Calculated properties

amorphous InGaZnO4 of low density (5.53 g/cm³), Ga atom (bonded to 4 O; 3.52 Å from the defect) at an O vacancy holding two H (charge +2; as one H on metal and a hydroxyl; the missing O was bonded to 1 In and 2 Ga; nearest metals Ga at 1.7 Å, In at 2.2 Å, Ga at 2.5 Å, Zn at 3.0 Å and Ga at 3.5 Å) by HSE06 on r2SCAN geometries (remark: such values missed their lab check; a learned potential made the glass) => NQCC C_Q for Ga-71 13.3 MHz
amorphous 1:3:2 indium-gallium-zinc oxide, Ga atom (with a share of the trapped electrons; neighbours O at 1.89, 1.90 and 1.99 Å; nearest metal Ga at 2.45 Å; 3.46 Å from the defect) at interstitial H (charge -1; as a hydroxyl; nearest metals Ga at 2.4 Å, Zn at 2.7 Å, Ga at 2.9 Å, In at 3.1 Å and In at 3.2 Å) by HSE06 on r2SCAN geometries (remark: such values missed their lab check; a learned potential made the glass; metals trap two of the electrons, and in HSE06 such forms are almost never as stable as charge +1; includes a lasting rearrangement of the glass) => NQCC C_Q for Ga-71 32.9 MHz, η (EFG) 0.83
amorphous 2:1:1 indium-gallium-zinc oxide, Ga atom (with a share of the trapped electrons; neighbours O at 1.89, 2.01 and 2.06 Å; nearest metal Ga at 2.63 Å; 1.43 Å from the defect) at an O vacancy (charge 0; the missing O was bonded to 2 Ga and 1 Zn; nearest metals Ga at 1.4 Å, Ga at 1.5 Å, Zn at 2.1 Å, Ga at 2.8 Å and Ga at 3.7 Å) by r²SCAN (remark: such values missed their lab check; a learned potential made the glass) => NQCC C_Q for Ga-71 -31.3 MHz, η (EFG) 0.63
amorphous 1:3:6 indium-gallium-zinc oxide, Ga atom (with a share of the trapped electrons; neighbours O at 1.91, 1.92 and 1.96 Å; nearest metal Zn at 2.49 Å; 1.54 Å from the defect) at an O vacancy holding one H (charge -1; as H on metal; the missing O was bonded to 1 Ga and 2 Zn; nearest metals Ga at 1.5 Å, Zn at 1.7 Å, Zn at 1.8 Å, Zn at 2.7 Å and Ga at 3.3 Å) by r²SCAN (remark: such values missed their lab check; a learned potential made the glass; metals trap two of the electrons, and in HSE06 such forms are almost never as stable as charge +1) => NQCC C_Q for Ga-71 -22.8 MHz, η (EFG) 0.39
Ga-Zn-O in the amorphous phase (Ga:Zn at. ratio 2:1), Ga atom (bonded to 4 O at 1.79 to 1.88 Å), non-defective cell, melt-quench realization 2 by LAK on r2SCAN geometries (remark: such values missed their lab check; a learned potential made the glass) => NQCC C_Q for Ga-71 19.2 MHz
amorphous In-Ga oxide (In:Ga = 1:5), Ga atom (bonded to 4 O; to 5 O without the defect; 2.35 Å from the defect) at an O vacancy (charge 0; the missing O was bonded to 4 Ga; nearest metals Ga at 1.3 Å, Ga at 1.6 Å, Ga at 2.3 Å, Ga at 2.3 Å and Ga at 3.4 Å) by LAK on r2SCAN geometries (remark: such values missed their lab check; a learned potential made the glass; the sign means little, as η is near 1) => NQCC C_Q for Ga-71 -13.4 MHz
Ga-Zn-O in the amorphous phase (Ga:Zn at. ratio 5:1), Ga atom (bonded to 4 O at 1.82 to 1.85 Å), non-defective cell, melt-quench realization 2 by r2SCAN with semicore states (remark: such values missed their lab check; a learned potential made the glass) => NQCC C_Q for Ga-71 12.8 MHz
amorphous 1:2:1 indium-gallium-zinc oxide, Ga atom (bonded to 4 O at 1.81 to 1.90 Å), non-defective cell, melt-quench realization 3 by LAK on r2SCAN geometries (remark: such values missed their lab check; a learned potential made the glass) => NQCC C_Q for Ga-71 -26.0 MHz
amorphous 2:2:1 indium-gallium-zinc oxide, Ga atom (bonded to 4 O at 1.80 to 1.93 Å), non-defective cell, melt-quench realization 1 by HSE06 on r2SCAN geometries (remark: such values missed their lab check; a learned potential made the glass) => NQCC C_Q for Ga-71 24.6 MHz
amorphous Ga2O3, Ga atom (bonded to 4 O at 1.82 to 1.87 Å) (the 3rd highest in coupling of 3 such), defect-free, quenched sample 2 by HSE06 on r2SCAN geometries (remark: such values missed their lab check; a learned potential made the glass) => NQCC C_Q for Ga-71 -16.6 MHz
amorphous In-Ga-Zn oxide (In:Ga:Zn = 4:2:3), Ga atom (bonded to 5 O; 3.76 Å from the defect) at interstitial H (charge -1; as H on metal; nearest metals In at 1.9 Å, In at 1.9 Å, Zn at 3.5 Å, Zn at 3.5 Å and In at 3.6 Å) by HSE06 on r2SCAN geometries (remark: such values missed their lab check; a learned potential made the glass; usually not the lowest form at this charge; includes a lasting rearrangement of the glass) => NQCC C_Q for Ga-71 14.5 MHz